Computed values

OOH adsorbed on the MeCp-precovered Rh(111) surface (1.9 MeCp/nm²), lateral cell area: 1.57 nm² by optB88-vdW//rev-vdW-DF2 (remark: the same calculation in rev-vdW-DF2 missed its lab check on clean surfaces; an adsorbed state may be short-lived) -> energy of formation from H2O(g) and H2(g) 2.72 eV
SiH3SiH2 adsorbed on Ni/Si-terminated NiSi(111) precovered with 2.6 PF3 per nm², 1.16 nm² cell by RPBE//rev-vdW-DF2 (remark: the same calculation in rev-vdW-DF2 missed its lab check on clean surfaces) -> energy of formation from SiH4(g) and H2(g) 0.18 eV, change in E_ads with respect to the pristine surface (positive = less strongly bound) 0.56 eV
Ir(cod)Cp adsorbed on Ir(111) precovered with 5.6 CO per nm², 1.61 nm² cell, cod: 1,5-cyclooctadiene by rev-vdW-DF2 (remark: this method missed its lab check on clean surfaces) -> formation energy (against Ir(cod)Cp(g)) -1.13 eV, change in E_ads with respect to the pristine surface (positive = less strongly bound) 0.09 eV
OH adsorbed on Br-precovered Mo(321) with 7.2 Br atoms per nm², lateral cell area: 1.11 nm² by rev-vdW-DF2 (remark: this method missed its lab check on clean surfaces) -> energy of formation from H2O(g) and H2(g) -1.19 eV, change in E_ads with respect to the pristine surface (positive = less strongly bound) 0.62 eV